Simulation summary

## GeSi5N8 (I-4, No. 82), +3% (110) biaxial strain, out-of-plane dimension fixed
PBE results
nearest-neighbor distance averaged over all atoms: 1.786 Å
smallest first-neighbour distance of silicon: 1.758 Å
longest Si–X distance (X = first-shell neighbor): 1.818 Å

## MnPtTe2 (Pmma, No. 51), +2% [100] uniaxial strain, lateral dimensions fixed
PBEsol results
nearest-neighbor distance averaged over all atoms: 2.765 Å
smallest first-neighbour distance of manganese: 2.752 Å
longest Mn–X distance (X = first-shell neighbor): 2.813 Å